Calculated properties

- Sn3Si11C2 (P3m1), Ge substituting for Sn (site 1 of 3), 1 in 9: r2SCAN unit cell dimension a 3.795 angstrom, c-axis length 25.32 angstrom, average distance from the impurity site to the 4 nearest atoms 2.343 angstrom, volumetric strain based on volume per atom -1.105 %
- alpha-cristobalite germania (P41212): r2SCAN unit cell dimension a 4.983 angstrom, c-axis length 7.114 angstrom; vs experiment: a = 4.99, c = 7.06 Å (α-cristobalite type)
- Co3Al4 (C2/m): r2SCAN unit cell dimension a 6.924 angstrom, lattice parameter b 3.998 angstrom, c-axis length 6.799 angstrom, mass density 5.341 g cm⁻³, average nearest-neighbor distance 2.407 angstrom, mean Co–neighbor distance (11 nearest neighbors) 2.533 angstrom
- ScPd2Zn3 (P6/mmm), Pt substituting for Pd, 8.33% Pt: r2SCAN unit cell dimension a 5.079 angstrom, c-axis length 4.298 angstrom, average distance from the impurity site to the 12 nearest atoms 2.765 angstrom, volumetric strain based on volume per atom 0.030 %